Task: estimate the LDA result for ZrO$_{2}$ + 6.25 at.% La (cation basis), orthorhombic Pbca, antipolar, with 1.56% of O sites empty to balance the dopant charge (clamped to the polar phase's (111) plane at +3% biaxial strain, in its own lowest orientation, one quasi-random Zr30La2O63 cell) (remark: not checked against measurements).
Answer: energy difference ΔE w.r.t. the monoclinic (m) film 25.4 meV per formula unit

Q: What does LDA give for ZrO$_{2}$ in the tetragonal P42/nmc structure with Sr replacing 6.25% of the cations, charge-balanced by vacancies on 3.12% of the O sites (clamped to the polar phase's (111) plane at +2% biaxial strain, in its own lowest orientation, one quasi-random Zr30Sr2O62 cell) (remark: the same calculation in r2SCAN+rVV10 missed its lab check)?
A: The energy difference ΔE w.r.t. the monoclinic (m) film is -38.2 meV per formula unit.

Q: What does r²SCAN give for ZrO$_{2}$ + 6.25 at.% Ca (cation basis), orthorhombic Pbca, antipolar, with 3.12% of O sites empty to balance the dopant charge (clamped to the polar phase's (111) plane at +2% biaxial strain, in its own lowest orientation, one quasi-random Zr30Ca2O62 cell) (remark: not checked against measurements)?
A: The energy difference ΔE w.r.t. the monoclinic (m) film is -20.8 meV per formula unit.